First-principles data

[rev-vdW-DF2] otherwise H-terminated Si(001)-2×1, band of the Ge-N stretch of NH2 bonded to Ge (mixed with the wag of NH2 bonded to Ge; the higher in wavenumber of 2 such; one mode per cell) at the reacting site after the step NH3(g) → NH2* + H* (at the two atoms of one dimer (bare Ge and bare Ge)), A_cell = 2.4 nm² (remark: not checked against measurements; the product may have lower forms): I_IR per cell (E ⊥ surface) = 0.6 km/mol
[rev-vdW-DF2] α-cristobalite SiO2(101) with 4.9 single silanols per nm², band of the bend of OH bonded to Si (one mode per cell) at the reacting site after the step O-H* + RuCp2 → O-Ru(C5H5)* + CpH, 1.6 nm² cell (remark: not checked against measurements; the product may have lower forms): I_IR per cell (E ⊥ surface) = 28 km/mol